| Formula | Symmetry | System | Method | Remark | Result |
|---|---|---|---|---|---|
| Pd6Si | P4/mmm | under 2 GPa pressure | DFT (LDA) | - | average volume per atom 14.2 Å³/atom |
| Sc3Cu4 | I4/mmm | -1.6% biaxial strain in the (001) plane | GAM | - | net magnetic moment μ 0.05 μB/atom |
| PdGeSe4 | P2/m | - | r2SCAN+D3(BJ) | - | electronic density of states near the Fermi level (within about 0.2 eV) 0.126 states/eV per atom |
| ordered Ge0.75Sn0.25Se0.5Te0.5 | P4mm | - | DFT-r2SCAN | - | E_form -0.13 eV/atom |
| Ga2InZn3Pt8Ti2 | I4/mmm | - | DFT-PBEsol | doubtful: two programs disagree under PBEsol | index of refraction n for 589 nm light 4.233; index of refraction n for 193 nm light 1.551 |
| AgScSe2 | P3m1 | - | DFT-r2SCAN | - | average volume per atom 23.8 Å³/atom |
| Ce2GeBr2 | P-3m1 | - | rev-vdW-DF2 | - | calculated energy gap 0.00 eV |
| HgO | P3221 | +2% uniaxial strain along [11-20], other dimensions held | r2SCAN+D4 | - | calculated lowest direct bandgap 1.892 eV |
| Zn2CuCdO4 | P2/m | - | DFT-PBEsol | - | average volume per atom 10.6 Å³/atom |
| ordered Cd0.4Hg0.2Zn0.4Te | I-4m2 | same cell size and shape as Mg2HgZn2Te5 | r2SCAN0 | - | calculated energy gap 2.37 eV |
| VSi4 | Im-3m | - | mBEEF | - | E_form 0.17 eV/atom |
| GaCo2Ir2Mn2Si | P-4m2 | - | DFT-HSE06 | doubtful: it includes the strain energy of another functional's geometry | E_form -0.54 eV/atom |